{"formula": "MnFePtNi", "sg": "Imm2, orthorhombic", "case": "neutral vacant Pt site (Va_{Pt}), 32-atom host supercell", "xc": "PBEsol", "mean outward shift of the defect site's first shell of neighbours [Å]": -0.069, "largest shift of a host atom [Å]": 0.120}
{"formula": "SrPt2GaGe", "sg": "P4/nmm, tetragonal", "case": "(100) surface plane, 8.6-Å-thick slab", "xc": "TM", "work function [eV]": 3.62}
{"formula": "Pt5Cu3", "sg": "R-3m, rhombohedral", "xc": "PBEsol", "volume [Å³ per atom]": 13.9}
{"formula": "Y2Al3Si2", "sg": "C2/m, monoclinic", "case": "(001) surface plane, 19.3-Å-thick slab", "xc": "PBEsol", "surface energy [J/m²]": 1.39}
{"formula": "Fe2PtPdSi2", "sg": "P4mm, tetragonal", "xc": "PBEsol+DMFT", "largest lasting moment of a d shell in the paramagnet [μB]": 1.488, "largest instantaneous moment of a d shell [μB]": 2.130}
{"formula": "Nb3Ru4Cu", "sg": "I4/mmm", "xc": "HISS", "density of states within about 0.2 eV of the Fermi level [states/eV per atom]": 0.156}
{"formula": "KGeNO", "sg": "Pca21", "case": "(100) surface, 5.7 Å film", "xc": "LDA", "calculated band gap [eV]": 2.06}
{"formula": "SrPtGe", "sg": "P213", "case": "(001) surface, 13.2 Å film", "xc": "PBEsol", "density of states within about 0.2 eV of the Fermi level [states/eV per atom]": 0.490}